Formula	Space group	Theory	Remark	Result
SrBa<sub>2</sub>S<sub>3</sub>	Immm	r2SCAN+rVV10	-	V<sub>zz</sub> at the Ba nucleus 1.69 ×10²¹ V/m²; η<sub>Q</sub>(Ba) 0.59; magnitude of the Ba quadrupole coupling constant 9.64 MHz; highest Ba NQR frequency 5.09 MHz; V<sub>zz</sub> at the Sr nucleus 2.20 ×10²¹ V/m²; η<sub>Q</sub>(Sr) 0.71
Pd<sub>2</sub>IrMg<sub>6</sub>	P-3m1	r²SCAN	-	V<sub>zz</sub> at the Pd nucleus -1.78 ×10²¹ V/m²; η<sub>Q</sub>(Pd) 0.00; magnitude of the Pd quadrupole coupling constant 28.4 MHz; highest Pd NQR frequency 8.52 MHz
Pd<sub>3</sub>NiLi<sub>4</sub>O<sub>8</sub>	C2/m	r2SCAN+U	-	hole mass 20° off [101] 1.0 mₑ; hole effective mass along the b axis 4.2 mₑ; hole mass 17° off [10−1] 11 mₑ
BaPt2As2	C2/m	r²SCAN	-	Ba 5p orbital occupancy per atom 6.0; DOS-weighted average of E − E<sub>F</sub> over occupied Ba 5p states -13.88 eV; Pt 5d orbital occupancy per atom 9.0; DOS-weighted average of E − E<sub>F</sub> over occupied Pt 5d states -3.46 eV; As 4s orbital occupancy per atom 1.8; DOS-weighted average of E − E<sub>F</sub> over occupied As 4s states -11.19 eV
Cs3Tl3CdCl8	R-3m	r2SCAN+rVV10	-	Cs 5p orbital occupancy per atom 6.0; centre of gravity of the occupied Cs 5p states with respect to the top of the valence band -6.80 eV; Tl 6s orbital occupancy per atom 1.9; centre of gravity of the occupied Tl 6s states with respect to the top of the valence band -3.03 eV; Tl 6p orbital occupancy per atom 0.7; Cd 4d orbital occupancy per atom 10
C<sub>10</sub>H<sub>10</sub>BrO<sub>5</sub>P	P-1	r2SCAN+rVV10	-	V<sub>zz</sub> at the P nucleus -3.48 ×10²¹ V/m²; η<sub>Q</sub>(P) 0.34; V<sub>zz</sub> at the Br nucleus 74.1 ×10²¹ V/m²; η<sub>Q</sub>(Br) 0.10; magnitude of the Br quadrupole coupling constant 553 MHz; highest Br NQR frequency 277 MHz
Na2CrSe3	C2/m	r²SCAN	-	V<sub>zz</sub> at the Cr nucleus -1.45 ×10²¹ V/m²; η<sub>Q</sub>(Cr) 0.09; magnitude of the Cr quadrupole coupling constant 5.25 MHz; highest Cr NQR frequency 2.63 MHz
Pd<sub>6</sub>HfSc	P4/mmm	r²SCAN	metallic, and in good metals electrons carry most of the heat	ratio of bulk modulus to shear modulus 2.12; v<sub>l</sub> 5.03 km s⁻¹; S-wave velocity V<sub>S</sub> 2.70 km s⁻¹; average elastic wave velocity v<sub>m</sub> 3.02 km s⁻¹; Debye temp. 359 K; minimum phonon thermal conductivity 0.93 W m⁻¹ K⁻¹
UAc<sub>2</sub>Tl<sub>2</sub>S<sub>6</sub>	C2/m	r2SCAN+rVV10	-	calculated smallest direct gap 0.91 eV; calculated band gap including spin-orbit coupling 0.80 eV
Ca2WMoO6	P21/c	r2SCAN+U	-	electron effective mass along the b axis 1.3 mₑ; electron effective mass m<sub>e</sub>* along the a direction 1.7 mₑ; m<sub>e</sub>* (⊥ ab) 7.6 mₑ
W2RhB2	P4/mbm	r²SCAN	-	R(450 nm) 52 %; R(550 nm) 52 %; R(633 nm) 50 %; R(650 nm) 51 %
Ga<sub>12</sub>AgSc<sub>4</sub>	Im-3m	r²SCAN	-	volume 17.4 Å³ per atom